DFT results

- silicon incorporated on aluminum sites at the Σ9 symmetric tilt GB (plane (221), rotation axis [1-10]) in CsCl-type NiAl, 1.35 at/nm² of solute: LAK + Landauer transport (remark: the same calculation in r2SCAN missed its lab check on pure metals' clean boundaries; a lower structure may exist; may not be converged) ΔRA relative to the clean boundary -0.060 fΩ m², specific resistance 1.12 fΩ m², average reflection probability R 54.2 %, area-normalized Landauer conductance 0.4849 ×10¹⁵ S/m²
- fcc Cu Σ3(112)[1-10] symmetric tilt GB with Cl solute, substitutional (Cu replaced), solute loading 3.19 atoms per nm²: PBEsol + Landauer transport (remark: the same calculation in r2SCAN missed its lab check on pure metals' clean boundaries; may not be converged) ΔRA relative to the clean boundary 0.586 fΩ m², specific resistance 0.690 fΩ m², average reflection probability R 43.8 %, area-normalized Landauer conductance 0.6344 ×10¹⁵ S/m²
- O interstitial solute at the 64° (8 -9 1 12)/(3 2 -5 -18) asymmetric GB in hcp-Ru, site no. 134 of 159 in order of increasing energy from a machine-learning potential, 0.8 solutes per nm²: LAK + Landauer transport (remark: the same calculation in r2SCAN missed its lab check on pure metals' clean boundaries) ΔRA relative to the clean boundary 0.070 fΩ m², specific resistance 0.769 fΩ m², average probability that an electron coming from the (8 -9 1 12) grain is reflected 56.2 %, average probability that an electron coming from the (3 2 -5 -18) grain is reflected 58.0 %, area-normalized Landauer conductance 0.7428 ×10¹⁵ S/m²
- Ti at the Σ5 (310)[001] symmetric tilt grain boundary of Ir (fcc), substitutional (Ir replaced), solute loading 4.28 atoms per nm²: LAK + Landauer transport (remark: the same calculation in r2SCAN missed its lab check on pure metals' clean boundaries; may not be converged) ΔRA relative to the clean boundary 0.182 fΩ m², specific resistance 1.00 fΩ m², average reflection probability R 66.9 %, area-normalized Landauer conductance 0.6677 ×10¹⁵ S/m²
- Al solutes at the symmetric Σ3 (111)[1-10] tilt boundary in bcc Mo, substitutional (Mo replaced), solute loading 1.45 atoms per nm²: r2SCAN + Landauer transport (remark: this method missed its lab check on pure metals' clean boundaries; may not be converged) ΔRA relative to the clean boundary 0.044 fΩ m², specific resistance 0.831 fΩ m², average reflection probability R 50.1 %, area-normalized Landauer conductance 0.6034 ×10¹⁵ S/m²
- (101) twin boundary in C54 TiSi2 decorated with F interstitials, coverage of 2.49 solute atoms per nm², with c the longest axis and a the shortest: LAK + Landauer transport (remark: the same calculation in r2SCAN missed its lab check on pure metals' clean boundaries; may not be converged) ΔRA relative to the clean boundary 0.529 fΩ m², specific resistance 1.49 fΩ m², average reflection probability R 49.2 %, area-normalized Landauer conductance 0.3291 ×10¹⁵ S/m²
- interstitial nitrogen in the Σ9 (221)[1-10] symmetrical tilt boundary of CsCl-structured RuAl, 3.75 at/nm² of solute: PBEsol + Landauer transport (remark: the same calculation in r2SCAN missed its lab check on pure metals' clean boundaries; may not be converged) ΔRA relative to the clean boundary 0.481 fΩ m², specific resistance 1.30 fΩ m², average reflection probability R 64.2 %, area-normalized Landauer conductance 0.4938 ×10¹⁵ S/m²
- Sn at the Σ5 (210)[001] symmetric tilt grain boundary of Rh (fcc), substitutional (Rh replaced), solute loading 3.1 atoms per nm²: r2SCAN + Landauer transport (remark: this method missed its lab check on pure metals' clean boundaries; may not be converged) ΔRA relative to the clean boundary 0.16 fΩ m², specific resistance 0.469 fΩ m², average reflection probability R 52.5 %, area-normalized Landauer conductance 1.119 ×10¹⁵ S/m²